First-principles data

r²SCAN with HSE06 band edges predicts that the V_Zn defect in Zn2Ti3O8 in P4332, no. 212 (remark: further charges may be stable) has a number of unpaired electrons (q = +2) of 2 and a number of unpaired electrons (q = -2) of 0.00.
r²SCAN+rVV10 with HSE06 band edges predicts that the V_Br defect in Rb2(OH)Br in P21/m, no. 11 has a number of unpaired electrons (q = +1) of 0.00 and a number of unpaired electrons (q = 0) of 1.
r²SCAN with HSE06 band edges gives C on N's site in Ba3Ca2Si2N6 in C2/c (site 8f at 0.21 0.09 0.45) a number of unpaired electrons (q = +1) of 0.00, a number of unpaired electrons (q = 0) of 1 and a number of unpaired electrons (q = -1) of 0.00.
r²SCAN with HSE06 band edges gives the N_S defect in CuAlTeS in Cc, no. 9 (remark: further charges may be stable) a number of unpaired electrons (q = 0) of 1 and a number of unpaired electrons (q = -1) of 0.00.
r²SCAN+rVV10 with HSE06 band edges gives the O_N defect in C8H8Cu2N8 in P21/c, no. 14 (4e Wyckoff site, (x, y, z) = (0.06, 0.2, 0.72)) a number of unpaired electrons (q = +1) of 0.00, a number of unpaired electrons (q = 0) of 1 and a number of unpaired electrons (q = -1) of 0.00.
r²SCAN with HSE06 band edges predicts that the Ce_Sn defect in MgSn2O3 in Pnma, no. 62 (Wyckoff 4c, x = 0.36, y = 0.25, z = 0.83) has a number of unpaired electrons (q = +1) of 1 and a number of unpaired electrons (q = -1) of 1.
r²SCAN with HSE06 band edges gives Mg vacancy in olivine-type Mg2SiS4 in Pnma (site 4c at 0.23 0.25 0.49) (remark: further charges may be stable) a number of unpaired electrons (q = +2) of 0.00, a number of unpaired electrons (q = 0) of 0.00, a number of unpaired electrons (q = -1) of 1 and a number of unpaired electrons (q = -2) of 0.00.
r²SCAN with HSE06 band edges predicts that Zr on Sc's site in Sr2ScGaS5 in Cmc21 (remark: further charges may be stable) has a number of unpaired electrons (q = +1) of 0.00 and a number of unpaired electrons (q = 0) of 1.